compound; symmetry; case; method; remark; result
gaseous SnF4(thf); -; name: tetrafluoro(tetrahydrofuran)tin; ωB97M-V//ωB97X-D3(BJ); not checked against measurements; "ionisation energy (vertical) 11.49 eV; adiabatic ionization potential (cation consists of loosely bound fragments) 10.04 eV; electron affinity (vertical) 0.20 eV; EA_ad (anion is a loosely bound fragment complex) 1.76 eV; anion vertical detachment energy (anion consists of loosely bound fragments) 4.32 eV"
near-surface F diffusion into the Si-terminated CoSi2(111) slab; -; 2.0 F atoms/nm², from its most stable site on the surface to that up to 2.58 Å deep; rev-vdW-DF2; "not checked against measurements; the thin clean slab is slightly more stable with its upper planes slid; the saddle leads to a state with a displaced host atom"; "overall energy barrier without zero-point correction 4.47 eV; barrier zero-point correction ΔZPE -0.01 eV; kinetic prefactor (300 °C) 9e+11 s⁻¹"
amorphous oxide with a metal composition of In:Ga:Zn = 5:1:3; -; O atom (bonded to 2 In and 1 Ga at 1.84 to 2.11 Å), defect-free, quenched sample 4; LAK on r2SCAN geometries; "such values missed their lab check; a learned potential made the glass"; oxygen-17 quadrupolar coupling C_Q 3.95 MHz
the aqueous cleavage of the Si-N bond of Si(NH2)(OH)2-NHSiH3 (a cluster model of silicon nitride) by water (helped by H3PO4); -; 3 further explicit waters, etchant at 1 mol/L, associative path; r2SCAN-D4/SMD//B3LYP-D4; "this method missed its lab check; the change with temperature is unreliable; probably overstates the barrier, as another protonated group would leave first; ωB97M-V's Si-N barriers are far below those from measured etch rates"; "log10 of the reaction rate per bond in 1/s from the Eyring equation at 80 °C with 1 M etchant 6.4; log10 of the reaction rate per bond in 1/s from the Eyring equation at 160 °C with 1 M etchant 7.7"
the gas-phase dissociation SnFBr3 → SnFBr2 + Br; -; -; PBE0-D3(BJ)//ωB97X-D3(BJ); not checked against measurements; 0 K bond dissociation energy 2.94 eV
bilayer of a-Al2O3 on top of a-InGaZnO4; -; mean line of the regular Zn atoms inside the amorphous InGaZnO4 in a stack; r2SCAN ΔSCF on HSE06 geometries; one small model of the interface; Zn 2p3/2 peak position (binding energy, amorphous InGaZnO4 VBM at zero, calibrated to one experimental peak) 1019.77 eV
amorphous SiO2 with 1.4 free OH per nm²; -; etch step (*O)3SiF + HF(g) + HF(g) → (*O)2SiF2 + *OH + HF(g) (HF breaking the Si-O back bond, with a second HF as the proton's relay), at the Si that starts bonded to F at 1.58, O at 1.63, O at 1.63 and O at 1.65 Å, whose 1.65 Å bond breaks, 1.45 nm² cell; r2SCAN+rVV10; "one patch of a glass that a learned potential made; one site of one small amorphous model; other bonds change too; the surface is metastable, as it has a lower form"; "Si-F distance at the transition state (a bond that the reaction forms) 1.95 Å; F-H distance at the transition state (a bond that the reaction forms) 1.17 Å; O-H distance at the transition state (a bond that the reaction forms) 1.18 Å; F-H distance at the transition state (a bond that the reaction breaks, shorter of two) 1.12 Å; F-H distance at the transition state (a bond that the reaction breaks, longer of two) 1.17 Å; scissile Si–O bond length in the transition structure 1.86 angstrom"
lone germanium adatom on the graphene surface; -; -; rev-vdW-DF2; not checked against measurements; energy of adsorption from the free atom (negative for stable adsorption) -0.564 eV
perovskite SrTiO3 with 1 Y for Ti and 1 interstitial H in 4 formula units; -; lowest arrangement found, stress-free, space group P1, pseudocubic axes a ≤ b ≤ c; PBEsol on r2SCAN+rVV10 geometries; not checked against measurements; "mean Z*_aa(Y) 4.81 e; mean Born charge of yttrium in the b direction 3.83 e; mean Z*_cc(Y) 4.89 e; mean Z*_aa(O) -2.98 e; mean Born charge of oxygen in the b direction -2.63 e; mean Z*_cc(O) -2.60 e"
(0001)-oriented wurtzite AlN between short-circuited nitrogen-terminated VN(111) electrodes; -; 8 cation planes thick, rock-salt VN strained to fit the film, abrupt single-domain model; RPBE on r2SCAN+rVV10 geometries; "the same calculation in HSE06 missed its lab check; the electrode is strained by up to 5.6%; an electrode reconstructed"; "Φ_n (P pointing away from the interface) 3.11 eV; electron Schottky barrier height with polarization pointing toward the interface 3.59 eV; p-type Schottky barrier with polarisation pointing away from the interface 1.24 eV; hole injection barrier at the electrode to which the polarization points 0.76 eV"
polar orthorhombic (Pca21) HfO2 with Zr on 75% of the cation sites, with the dopants filling adjacent cation planes in turn, normal to the polar phase's c axis; -; stress-free, Zr24Hf8O64 cell, uniform polarization reversal with the polar and spacer layers swapping roles; r2SCAN+rVV10; another path to the same state is lower; "saddle-point volume per cation site 36.10 Å^3; calculated bandgap (at the transition state) 5.11 eV"
polar Pca2₁ phase of Hf0.5Zr0.5O2 doped with N on 6.25% of anion sites and compensated by vacancies on 3.12% of O sites; -; stress-free, one quasi-random Hf16Zr16O58N4 cell, single domain, axis 1 the long one and 3 along the polarization as counted from fluorite; PBEsol; "not checked against measurements; functionals disagree widely"; piezoelectric coefficient e33 -0.36 C/m2
rutile TiO2 with 4 Ti replaced by In and 4 by Ta in a supercell of 8 formula units; -; lowest arrangement found, stress-free, space group P-421m, the ideal rutile cell's axes a ≤ b; PBEsol on r2SCAN+rVV10 geometries; not checked against measurements; "mean Z*_aa(O) -2.66 e; mean Born charge of oxygen in the b direction -2.66 e; mean Z*_cc(O) -2.88 e"
clean m-HfO2(-111); -; one impact of a neutral 5 eV O atom, incident along the normal, on a line that passes 0.80 Å from O 1.2 Å below the top and 1.59 Å from Hf 1.2 Å below the top, slab at 0 K, depths below the host's highest atom, negative above it; r2SCAN molecular dynamics; one trajectory, not a mean; "nearest-neighbor distance d_NN of the projectile at 1.2 fs 3.44 angstrom; nearest-neighbor distance d_NN of the projectile at 9.2 fs 3.00 angstrom; nearest-neighbor distance d_NN of the projectile at 17.1 fs 2.60 angstrom; nearest-neighbor distance d_NN of the projectile at 24.8 fs 2.02 angstrom; nearest-neighbor distance d_NN of the projectile at 32.8 fs 1.53 angstrom; nearest-neighbor distance d_NN of the projectile at 40.7 fs 1.22 angstrom"
tantalum nitride (Ta2N); P-31m; fluorine interstitial defect, most stable site, F next to 4 Ta and 3 N, F taken from F2 gas; r²SCAN; not checked against measurements; "solution energy E_sol excluding zero-point energy -0.44 eV; solution energy E_sol including zero-point energy -0.38 eV"
Au2TiAl intermetallic; Fm-3m; -; RPBE; "not checked against measurements; the lattice has imaginary phonons at 295 K in one or more functionals"; "ballistic conductance per unit area across the (001) plane 0.542 ×10¹⁵ S/m²; ballistic conductance per unit area across the (110) plane 0.560 ×10¹⁵ S/m²; ballistic conductance per unit area across the (111) plane 0.594 ×10¹⁵ S/m²; orientation-averaged ballistic conductance per unit area 0.567 ×10¹⁵ S/m²"
Ru (0001), bare; -; "reaction [C5H7O2]* + Ru(cymene)(chd) → [C5H7O2]Ru(cymene)* + chd (Ru(cymene)(chd) = (1,3-cyclohexadiene)(p-cymene)ruthenium) at a full inhibitor layer of acetylacetone (enol) (bound by Hacac → C5H7O2* + ½ H2; 2.5 per nm²), less one molecule per cell,, 1.57 nm² cell"; r2SCAN+rVV10; "not checked against measurements; from a constrained structure, not a true saddle; the true top may be higher"; "apparent activation energy relative to the separated reactants 0.21 eV; activation barrier from the adsorbed state 1.26 eV"
α-Al2O3; -; calcium incorporated on the aluminum sublattice, net spin 1 μB at charge 0 and 0 μB at charge -1; r²SCAN; "from an extrapolated curve; such barriers missed their lab check, and real ones can be far lower"; "classical h⁺ capture barrier (CCD curve crossing, q_initial = -1) 0.01 eV; Marcus hole-capture barrier, q = -1 0.03 eV"
dissociation of gaseous Ir(SiH3)(CO)3⁻ into Ir(CO)3 and SiH3⁻; -; -; ωB97M-V//ωB97X-D3(BJ); not checked against measurements; E_diss at 0 K 3.66 eV
SmAlO3 perovskite; -; stress-free, space group Pnma, pseudocubic axes a ≤ b ≤ c; PBEsol; -; "unit cell parameter a 3.729 angstrom; unit-cell edge length b 3.735 angstrom; c 3.735 angstrom; V_f.u. 52.02 Å^3"
fluorite CeO2; -; tungsten incorporated on the cerium sublattice, with the pure elements as reservoirs; HSE06; "a hybrid suits this metal reservoir poorly; not checked against measurements"; "formation energy with the Fermi level at midgap 3.44 eV; q minimizing the formation energy E_f(q) at E_F = E_g/2 above the VBM 2 e; defect formation energy of the +2 charge state for E_F at the valence band edge -0.19 eV; defect formation energy of the +1 charge state for E_F at the valence band edge 2.86 eV"
gaseous FeCpCl⁻; -; quartet, anion of: chloro(cyclopentadienyl)iron; ωB97X-D3(BJ); -; "shortest center-to-ligand Fe-C distance 2.220 angstrom; max. central atom-ligand distance d(Fe-C) 2.394 angstrom; distance between the iron and chlorine atoms 2.229 angstrom; θ(Cl-Fe-Cp) 175 degrees"
bare Co(0001); -; "reaction [C5H7O2]* + Ru(tmm)(CO)3 → [C5H7O2]Ru(tmm)(CO)2* + CO (Ru(tmm)(CO)3 = tricarbonyl(trimethylenemethane)ruthenium) at a full inhibitor layer of acetylacetone (enol) (bound by Hacac → C5H7O2* + ½ H2; 2.7 per nm²), less one molecule per cell,, 1.47 nm² cell, gas at 10 Pa"; transition-state theory on optB88-vdW//r2SCAN+rVV10; "not checked against measurements; other bonds change too; with estimated vibrations"; "log10 of the site-normalised net rate (s⁻¹) at 150 °C, parallel reactions not considered -11.2; log10 of the site-normalised net rate (s⁻¹) at 250 °C, parallel reactions not considered -6.2; log10 of the site-normalised net rate (s⁻¹) at 350 °C, parallel reactions not considered -2.9"
gas-phase reaction SiMe3(StBu) → SiMe3(SH) + Me2C=CH2; -; -; ωB97M-V//PBE0-D3(BJ); not checked against measurements; "single-step enthalpy barrier at 298 K 233.7 kJ mol⁻¹; ΔG‡ (298 K, 1 bar), one step 227 kJ mol⁻¹; ΔG‡ (500 K, 1 bar), one step 224 kJ mol⁻¹; ΔG‡ (700 K, 1 bar), one step 222 kJ mol⁻¹"
Y5Ir2 intermetallic; C2/c; r2SCAN structure, axes b < c < a; LAK; -; ρλ (constant λ, from direction-averaged σ) 33.6 ×10⁻¹⁶ Ω m²
HfCl4 on a 2×2 InP(100) surface terminated in P dimers, one H per dimer; -; coverage 0.72 per nm², intact; rev-vdW-DF2//r2SCAN+rVV10; not checked against measurements; electronic adsorption energy ΔE_ads, exothermic negative -1.05 eV
gaseous HfMeF; -; name: fluoro(methyl)hafnium; ωB97X-D3(BJ); -; "distance between the hafnium and carbon atoms 2.165 angstrom; distance between the hafnium and fluorine atoms 1.894 angstrom; θ(C–Hf–F) 122 degrees"
single Ti_Rh defect on a site 2.2 Å under the stepped (211) surface of Rh; -; -; rev-vdW-DF2; -; "signed vertical distance of Ti above the clean slab's top atoms -2.15 angstrom; distance of Ti from the ideal lattice position 0.09 angstrom; Ti–Rh nearest-neighbour distance 2.53 angstrom; Bader charge on Ti 1.41 e; max. host atom displacement 0.03 angstrom"
lithium boride (LiB); P6_3/mmc; -; RPBE; "not checked against measurements; the lattice has imaginary phonons at 295 K in one or more functionals"; "Fermi surface area (both spin channels included) 17.0 Å⁻²; average carrier speed at the Fermi level 7.98 ×10⁵ m/s; density of states at the Fermi level 0.191 states/(eV atom)"
Si-for-Mo substitution in a freestanding 2H-phase MoTe2 monolayer; -; -; HSE06; not checked against measurements; formation energy when neutral (from diamond-structure Si and bcc Mo) 3.09 eV
tetragonal HfO2 in P42/nmc with Y at 6.25% and Gd at 6.25% of the cation sites and O vacancies at 3.12% of the O sites for charge neutrality; -; stress-free, one quasi-random Hf28Y2Gd2O62 cell; r2SCAN+rVV10; the tetragonal cell is distorted, and is tetragonal only on average; crystal volume per cation-sublattice site 33.48 Å^3
asymmetric 21.8° grain boundary (1 -5 3)/(1 -17 5) (Σ21) in fcc Ir; -; -; r2SCAN + Landauer transport; this method missed its lab check; "RA 0.487 fΩ m²; R̄ (incident from (1 -5 3) grain) 49.6 %; R̄ (incident from (1 -17 5) grain) 49.9 %; Landauer conductance per unit area 1.022 ×10¹⁵ S/m²"